crystal; space group; method; result; expt.
CaSO₄; P6₂22; r2SCAN+rVV10; total magnetic moment per atom 0.0 Bohr magnetons per atom; -
RbSb; P212121; HSE; computed band gap 1.1 eV; band gap = 0.88 eV